Computed values

compound & symmetry & case & theory & remark & surface energy per unit area [J m-2] \\
\hline
Sc6Ge2PTe3 & C2/m & (0 1 0) slab, 11.8 Å film & r2SCAN+D3(BJ)-ATM+SOC & - & 1.42 \\
ScZnIn & P63mc & (11-20) slab, 4.5 Å film & MACE-MPA-0 (machine-learned potential) & - & 0.94 \\
PtSbAs & P213 & (0 0 1) slab, 15.6 Å film & DFT (LDA) & doubtful: it includes the strain energy of another functional's geometry & 1.12 \\
Pb4SnS5 & C2/m & (1 0 0) slab, 12.0 Å film & PET-OMAD-S (machine-learned potential) & - & 0.45 \\
MgTi5 & P-6m2 & (11-20) slab, 4.4 Å film & DFT-HSE06 & doubtful: it includes the strain energy of another functional's geometry & 1.78 \\
AgCu3 & P4/mmm & (1 1 0) slab, 5.7 Å film & DFT-HSE06 & doubtful: it includes the strain energy of another functional's geometry & 1.16 \\
PtPd3P & C2/m & (110) surface, 10.6 Å film & r2SCAN+SOC & doubtful: it includes the strain energy of another functional's geometry & 1.74 \\
Ta2Pd & Fmmm & (1 0 0) slab, 12.7 Å film & HSE12 & doubtful: it includes the strain energy of another functional's geometry & 2.71 \\
Ga3AlP2Sb2 & P3m1 & (11-20) slab, 8.2 Å film & PET-OMAD-S (machine-learned potential) & - & 0.47 \\
VZrCN & R-3m & (11-20) slab, 6.2 Å film & MACE-MPA-0 (machine-learned potential) & - & 2.10 \\
Sc2Pd2Sn & R-3m & (0001) slab, 14.7 Å film & MACE-MPA-0 (machine-learned potential) & - & 1.08 \\
WPt3Cu2 & P4/mmm & (101) surface, 5.4 Å film & DFT-r2SCAN & - & 1.97 \\
Ti3Nb2Ru5 & P4/mmm & (1 0 1) slab, 6.0 Å film & DFT-r2SCAN & - & 2.92 \\
Na3Ba3As2Bi & P-62m & (10-10) slab, 21.2 Å film & PET-OMat-S (machine-learned potential) & - & 0.42 \\
WMoGeSi3 & Cmcm & (0 1 0) slab, 11.9 Å film & r2SCAN+D3(BJ)+SOC & - & 2.69 \\
Ba2ScO4 & I4/mmm & (0 0 1) slab, 13.2 Å film & DFT (LDA) & doubtful: it includes the strain energy of another functional's geometry & 0.63 \\